Calculations on Ba2CoAl in R3m with SOGGA yield a N(E) within ~0.2 eV of EF of 1.091 states/eV per atom and a mean magnitude of the group velocity on the Fermi surface of 2.160 10⁵ m/s. With r2SCAN meta-GGA, we obtain for Mn4Co2SnSi in No. 115 (on the lattice of Mn4Co2SiGe) (remark: doubtful) a N(E) within ~0.2 eV of EF of 0.426 states/eV per atom, a spin polarisation in the vicinity of the Fermi level of 99.95 % and a maximum atom-resolved spin moment of 3.185 μ_B. With HSE06 hybrid DFT, we obtain for Sc5PdSn4 in No. 123 a N(E) within ~0.2 eV of EF of 0.715 states/eV per atom. With r2SCAN meta-GGA, we obtain for VMn2GaO6 in No. 146 (+0.8% biaxial strain in the (0001) plane) a N(E) within ~0.2 eV of EF of 0.258 states/eV per atom, a spin polarisation in the vicinity of the Fermi level of 100 %, a maximum atom-resolved spin moment of 4.150 μ_B, a strain energy per atom of 1.362 meV per atom and an avg. in-plane stress (+ = tension) of 2.708 GPa. With r2SCAN meta-GGA, we obtain for Pd3CoPtNi5 in No. 6 a N(E) within ~0.2 eV of EF of 1.000 states/eV per atom, a spin polarisation in the vicinity of the Fermi level of -70.67 % and a maximum atom-resolved spin moment of 2.018 μ_B. Calculations on HfPd2In in No. 123 (-0.75% uniaxial strain along [100]) with MS-PBEl yield a N(E) within ~0.2 eV of EF of 0.475 states/eV per atom, a mean magnitude of the group velocity on the Fermi surface of 4.400 10⁵ m/s, a strain energy per atom of 0.264 meV per atom and a longitudinal stress in uniaxial tension (+) or compression (−) of -0.500 GPa. Calculations on La2Cu2PbSn in No. 187 (-1.6% biaxial strain in the (0001) plane) with DFT (PBEsol) yield a N(E) within ~0.2 eV of EF of 0.397 states/eV per atom, a strain energy per atom of 6.201 meV per atom and an avg. in-plane stress (+ = tension) of -2.537 GPa. Calculations on Ti3Ru in No. 71 with r²SCAN+SOC yield a N(E) within ~0.2 eV of EF of 1.002 states/eV per atom. With r2SCAN meta-GGA, we obtain for VSn2 in No. 180 a N(E) within ~0.2 eV of EF of 0.243 states/eV per atom, a spin polarisation in the vicinity of the Fermi level of -87.41 %, a maximum atom-resolved spin moment of 1.192 μ_B and a relative total energy (P6422 phase taken as zero) of 0.00 meV per atom. With r2SCAN meta-GGA, we obtain for CaFeGe2 in No. 63 a N(E) within ~0.2 eV of EF of 0.494 states/eV per atom and a maximum atom-resolved spin moment of 2.405 μ_B. Calculations on Fe3Co4Ge2 in No. 164 with DFT (PBEsol) yield a N(E) within ~0.2 eV of EF of 0.636 states/eV per atom, a spin polarisation in the vicinity of the Fermi level of -30.03 % and a maximum atom-resolved spin moment of 2.781 μ_B. With HSE06 hybrid DFT, we obtain for CuGeAsSe in No. 160 a N(E) within ~0.2 eV of EF of 0.031 states/eV per atom. Calculations on Pt4Cu3Al in I4/mmm (+2% biaxial strain in the (001) plane) with HSE06 hybrid DFT yield a N(E) within ~0.2 eV of EF of 0.248 states/eV per atom. With SOGGA, we obtain for Zr4NiGaN2 in No. 187 (-1.5% biaxial strain in the (0001) plane) a N(E) within ~0.2 eV of EF of 0.637 states/eV per atom, a strain energy per atom of 6.623 meV per atom and an avg. in-plane stress (+ = tension) of -4.672 GPa. With SCAN, we obtain for La2Li3AlGe4 in No. 115 a N(E) within ~0.2 eV of EF of 0.092 states/eV per atom. With r²SCAN-L, we obtain for NbMo2CrN2 in No. 99 (+2% biaxial strain in the (001) plane) a N(E) within ~0.2 eV of EF of 0.418 states/eV per atom, a spin polarisation in the vicinity of the Fermi level of 13.26 % and a maximum atom-resolved spin moment of 2.367 μ_B. With DFT (PBEsol), we obtain for TiNbAs in P4/nmm (on the lattice of TiNbSb) a N(E) within ~0.2 eV of EF of 0.749 states/eV per atom. Calculations on RuCu3Al3 in No. 160 (+1% uniaxial strain along [11-20]) with HISS yield a N(E) within ~0.2 eV of EF of 0.331 states/eV per atom, a strain energy per atom of 0.780 meV per atom and a longitudinal stress in uniaxial tension (+) or compression (−) of 1.372 GPa. Calculations on CuHf2Sb3 in No. 115 with DFT (PBEsol) (remark: doubtful: the k-mesh, or the interpolation on it, may be too coarse) yield a N(E) within ~0.2 eV of EF of 0.565 states/eV per atom. Calculations on ZrAgF6 in Fm-3m with DFT-LDA yield a N(E) within ~0.2 eV of EF of 0.714 states/eV per atom. Calculations on GaAlBi2 in No. 186 with mTASK (remark: doubtful) yield a N(E) within ~0.2 eV of EF of 0.272 states/eV per atom. With DFT (PBEsol), we obtain for Au5Ag4Sb in P3m1 (at 16 GPa) a N(E) within ~0.2 eV of EF of 0.262 states/eV per atom. Calculations on LaRhPtSi2 in No. 129 with HSE06 hybrid DFT yield a N(E) within ~0.2 eV of EF of 0.276 states/eV per atom. Calculations on Mg3Au2Zn in No. 65 with r2SCAN meta-GGA (remark: doubtful: the k-mesh, or the interpolation on it, may be too coarse) yield a N(E) within ~0.2 eV of EF of 0.252 states/eV per atom. Calculations on Y2AsBi in No. 123 (on the lattice of Y2AsSb) with sX-LDA yield a N(E) within ~0.2 eV of EF of 0.089 states/eV per atom. Calculations on Mn6FeInO2 in No. 225 with r2SCAN meta-GGA yield a N(E) within ~0.2 eV of EF of 0.512 states/eV per atom, a spin polarisation in the vicinity of the Fermi level of -41.33 %, a G_Hill of 50.23 GPa, a modulus of elasticity (Hill average) of 119.9 GPa, a C11 of 109.6 GPa and a C12 of 43.00 GPa. With PBEsol+SOC, we obtain for Hf2Br5Cl in Amm2 a N(E) within ~0.2 eV of EF of 0.456 states/eV per atom. With DFT (PBEsol), we obtain for VMo8 in No. 139 (+2.4% biaxial strain in the (001) plane, other dimensions held) a N(E) within ~0.2 eV of EF of 0.585 states/eV per atom, a strain energy per atom of 31.73 meV per atom and an avg. in-plane stress (+ = tension) of 13.69 GPa. With LDA (VWN), we obtain for TaWN2 in No. 187 (-2.4% biaxial strain in the (0001) plane) a N(E) within ~0.2 eV of EF of 0.373 states/eV per atom and a mean magnitude of the group velocity on the Fermi surface of 6.147 10⁵ m/s. With r2SCAN meta-GGA, we obtain for Hf5Mn4Fe in No. 123 a N(E) within ~0.2 eV of EF of 1.278 states/eV per atom, a spin polarisation in the vicinity of the Fermi level of -51.02 % and a maximum atom-resolved spin moment of 3.442 μ_B. With LDA (VWN), we obtain for rock-salt GaAs in Fm-3m a N(E) within ~0.2 eV of EF of 0.549 states/eV per atom and a mean magnitude of the group velocity on the Fermi surface of 9.476 10⁵ m/s. With r2SCAN meta-GGA, we obtain for V4Mn in No. 166 (on the lattice of V4W) a N(E) within ~0.2 eV of EF of 1.247 states/eV per atom.